Formula  Space group  Method  Remark  Directionally averaged hole effective mass (harmonic mean) [m_0]
SnGe₂N₄  P2₁/m, #11  LDA  doubtful  1.929
β-PbO  Pbcm  PBE+D3  -  2.411